r2SCAN+rVV10 run on ZB AlN containing 8.33% boron and 8.33% lutetium (cation basis), fully relaxed, single Al40B4Lu4N48 SQS finished: average effective coordination number of N = 3.7, average length of bonds to N = 1.865 angstrom
r2SCAN+rVV10 run on layered hexagonal AlN co-doped with 4.17 cat% Ca and 4.17 cat% Zr, held flat, fully relaxed, single Al44Ca2Zr2N48 SQS finished: average effective coordination number of N = 4.5, average length of bonds to N = 1.962 angstrom